DFT results

Within SevenNet-l3i5+D3(BJ) (machine-learned potential), Mg2Ge2P3As in C2 is found to have an energy of formation of -0.3 eV per atom.
HfZrTi2N2 in Pm was studied in DFT-r2SCAN, where its volume equals 14 Å³ per atom.
CsRb2KI4 in Cmmm was studied in WC, where its highest zone-centre vibration of the computed cell equals 101.6 cm⁻¹ and its energy of mixing from Rb3KI4 and Cs3KI4 in the Cmmm structure equals -1.057 meV/atom.
Within DFT-r2SCAN, Y2ZnAl in Fm-3m is found to have an electrons' mean free path at 300 K of 6.886 nm.